Formula & System & Functional & Remark & Result \\
\hline
calcium- and vanadium-codoped wurtzite AlN, with 16.7% and 8.33% of cation sites occupied, respectively & stress-free, one quasi-random Al36Ca8V4N48 cell & DFT-LDA & - & static permittivity perpendicular to c (at fixed strain) 10.79; static permittivity along c (at fixed strain) 12.57 \\
Hf$_{0.5}$Zr$_{0.5}$O$_{2}$:Sc (Pca2₁, 6.25% cation-site substitution, 1.56% of O sites vacant for charge balance) & (001) film at -2% biaxial strain, one quasi-random Hf15Zr15Sc2O63 cell, single domain, axis 1 the long one and 3 along the polarization as counted from fluorite & r²SCAN & not checked against measurements & elastic constant C11 432 GPa; elastic constant C22 404 GPa; elastic constant C33 425 GPa; elastic constant C23 151 GPa; elastic constant C13 134 GPa; elastic constant C12 193 GPa \\
F-43m SiGe containing 3.7×10²⁰ cm⁻³ of Bi_Si defects (1.56% of Si sites) & ordered alloy, periodic array of neutral dopants, at the undoped r2SCAN lattice, no spin-orbit coupling & r²SCAN & the same calculation in HSE06 missed its lab check & calculated change in the band gap (undoped host with as many electrons in jellium) -0.004 eV; optical effective mass (undoped host with as many electrons in jellium) 0.333 m_e; unscreened plasma energy (undoped host with as many electrons in jellium) 1.23 eV \\
a 4-atom Pd cluster on Ta(110) & lowest form found, unreacted with the surface & RPBE & the same calculation in r2SCAN+rVV10 missed its lab check; this method wrongly makes the bulk metal magnetic & energy per atom relative to the bulk metal -1.27 eV \\